Simulation summary

Compound & Symmetry & System & Theory & Isotropic shear modulus μ (Hill approximation) [GPa] & Hill-averaged Young's modulus [GPa] & Elastic stiffness c11 [GPa] & Elastic stiffness c12 [GPa] & Elastic stiffness c44 [GPa] & ν$_{VRH}$ \\
\hline
ScTaFe$_2$ intermetallic & Fm$\bar{3}$m & lattice fixed to that of TiTaFe$_2$ & SevenNet-l3i5 (machine-learned potential) & 51.09 & 142.5 & 321.5 & 177.7 & 40.53 & 0.395 \\